Computed values

According to DFT-HSE06, the SrNiGa3 (100) surface (I4mm) (4.3 Å slab) has a computed band gap E_g of 0.0 eV.